According to GGA-PBE, orthorhombic Ca2TiPbO6 (space group Amm2, #38) has a mean electron effective mass of 0.55 electron masses. According to GGA-PBE, YAl2BN4 (space group Pm) has a mean electron effective mass of 0.34 electron masses. At the r²SCAN level, orthorhombic GeSiO4 (space group Cmmm, #65) (uniaxial [100] strain of +3%, laterally clamped) shows a mean electron effective mass of 0.34 electron masses. At the GGA-PBE level, hexagonal Sn3Ge3N8 (space group P-6, #174) (biaxially strained by +2% in the (0001) plane) (remark: doubtful: the gap is so narrow that the bands may be inverted) shows a mean electron effective mass of 0.12 electron masses.